PBE+D3(BJ) predicts that Mg2ClBr3 [P2/m] has a mean spacing of the layers of 6.216 Å.